DFT results

## SrGeAs2O8 in C2/m
mBEEF results
remark: doubtful
directionally averaged hole effective mass (harmonic mean): 2.077 m0

## Nb3Pd2 in I4/mmm, No. 139
PET-OMat-S (machine-learned potential) results
lowest optical phonon frequency at Γ (imaginary shown as negative): 75.63 cm⁻¹

## As2SSe2 in C2/m, No. 12
vdW-DF2 results
computed energy band gap: 0.61 eV
observed: As2SSe2 (amorphous): optical gap = 1.62 eV (298 K, glass; edge at 15% transmission, 0.178 cm thick (absorption about 8 cm-1), optical transmission)

## AuBiTe2 in R-3m, No. 166, at the lattice parameters of InBiTe2
GAM results
lowest optical phonon frequency at Γ (imaginary shown as negative): -68.45 cm⁻¹

## B8 BaO, uniaxially strained by +1.2% along [1-100]
HSE06 results
lowest optical phonon frequency at Γ (imaginary shown as negative): 76.22 cm⁻¹

## SrLi2O2 in I41/amd, No. 141
rigid-ion Morse (force field) results
K0: 61 GPa

## PtAu2 in C2/m, No. 12, uniaxial [100] strain of +2.4%, laterally clamped
CHGNet 0.3.0 (machine-learned potential) results
lowest optical phonon frequency at Γ (imaginary shown as negative): 15.06 cm⁻¹

## YPt6B2 in P6/mmm
PBEsol results
lowest optical phonon frequency at Γ (imaginary shown as negative): 75.24 cm⁻¹
phonon-limited in-plane resistivity ρab at 300 K: 9.381 uOhm cm
c-axis ρe-ph at 300 K: 6.755 uOhm cm
electron-phonon coupling parameter: 0.227
electron mean free path at 300 K: 16.48 nm

## MgZnGe in F-43m, No. 216
PBEsol results
elastic-constant Debye temperature TD: 291.6 K

## AlS in P63/mmc, No. 194, pressurized to 6 GPa
r2SCAN+D3(BJ) results
average volume per atom: 19.2 Å^3/atom

## V2Cr3 in I4/mmm, No. 139, ε_biax = -1% in the (110) plane
MACE-MPA-0 (machine-learned potential) results
average volume per atom: 12.2 Å^3/atom

## Ca2LaTaO6 in R-3, No. 148, at the lattice parameters of Sr2LaTaO6
r2SCAN results
lowest optical phonon frequency at Γ (imaginary shown as negative): 116.8 cm⁻¹
orientationally averaged electronic relative permittivity εr,∞: 4.029
long-wavelength refractive index n∞ averaged over polarisation directions: 2.007
ne − no: -0.008